Simulation summary

Task: estimate the LAK result for ordered Ge₀.₅Sn₀.₂₅Si₀.₂₅O₂ (space group No. 1) (remark: doubtful: it includes the strain energy of another functional's geometry).
Answer: heat of formation -2.04 eV/atom

Task: estimate the LDA result for Sb on the Ge site (10-fold site) in TiAu₂MgGe₂ (space group No. 160) (1 in 8) (remark: doubtful).
Answer: total spin moment m_s of the cell 0.001 Bohr magnetons and largest atomic spin magnetic moment 0.000 Bohr magnetons

Task: estimate the HSE06@PBE result for an atomically thin sheet of CdPbTe₂ (space group No. 160) (1 layer) (remark: doubtful: the k-mesh, or the interpolation on it, may be too coarse).
Answer: E_vac − E_CBM 4.27 eV

Task: estimate the LDA result for a neutral C interstitial in RuO2 (space group P42/mnm) (24-atom cell, Ru-rich) (remark: doubtful: it includes the strain energy of another functional's geometry).
Answer: E_f 3.08 eV

Task: estimate the PBEsol result for the (0 1 0) facet of Tl₃AsSe₂S (space group No. 8) (4.8 Å film).
Answer: E_vac − E_CBM 2.80 eV

Q: What does PBE+D3(BJ) give for neutral antisite Ge on the Tl sublattice in GaTlGe₂Te₂ (space group No. 160) (24-atom cell, from the pure elements)?
A: The E_f is 0.07 eV.

Q: What does PBEsol give for cubic HgTe (space group No. 216)?
A: The heat of formation is -0.17 eV/atom.
As measured, it has a formation enthalpy of -7.6 kcal/mol, or -0.165 eV/atom (298 K).

Q: What does r2SCAN+D3(BJ) give for Ta3W4 (space group R3)?
A: The electronic DOS in a window of about ±0.4 eV centered on the Fermi energy is 0.567 states/eV per atom.